Computed values

* Hf3InC in Cmcm, No. 63: r²SCAN plasma frequency 4.06 eV, v_F,rms 4.80 ×10⁵ m/s, interconnect figure of merit ρλ 15.0 ×10⁻¹⁶ Ω m², lowest Drude plasma frequency 2.41 eV, maximum plasma frequency 5.52 eV, ρλ along the most favorable axis 8.32 ×10⁻¹⁶ Ω m²
* Ba2AgGa in P4/mmm, No. 123: r²SCAN plasma frequency 3.61 eV, v_F,rms 5.70 ×10⁵ m/s, interconnect figure of merit ρλ 22.7 ×10⁻¹⁶ Ω m², lowest Drude plasma frequency 3.50 eV, maximum plasma frequency 3.82 eV, ρλ along the most favorable axis 20.5 ×10⁻¹⁶ Ω m²